First-principles data

Calculations on Mo<sub>3</sub>WS<sub>12</sub> [P4] with LDA (remark: doubtful: it includes the strain energy of another functional's geometry) yield an enthalpy of mixing ΔH<sub>mix</sub> from the P4/ncc end members WS<sub>3</sub> and MoS<sub>3</sub> of -0.150 meV per atom.

With TM, we obtain for MoW<sub>3</sub>S<sub>12</sub> [P4] (remark: doubtful: it includes the strain energy of another functional's geometry) an enthalpy of mixing ΔH<sub>mix</sub> from the P4/ncc end members WS<sub>3</sub> and MoS<sub>3</sub> of -0.148 meV per atom.